First-principles data

Q: What does HSE06 on r2SCAN geometries give for a Ga atom (bonded to 4 O; 3.92 Å from the defect) at interstitial H (charge -1; as H on metal; nearest metals In at 1.9 Å, In at 2.1 Å, In at 2.8 Å, In at 2.8 Å and Zn at 2.9 Å) in low-density amorphous InGaZnO4 (4.75 g/cm³) (remark: such values missed their lab check; a learned potential made the glass; the structure isn't a minimum in HSE06; usually not the lowest form at this charge)?
A: The quadrupole coupling C_Q of ⁷¹Ga is 18.4 MHz.